1. anatase titanium dioxide (I4$_{1}$/amd, No. 141), vanadium substitutional on Ti, charge -1, spin 1, about C2v symmetry, nucleus: V with 6 O at 1.93 to 2.07 Å, part of the defect and with the most spin: HSE06 (remark: transition-metal guests' couplings missed their lab check; the orbital term is left out, and may be large) isotropic ⁵¹V hyperfine coupling a -134 MHz, axial ⁵¹V hyperfine coupling b (A∥ = a + 2b) 53.5 MHz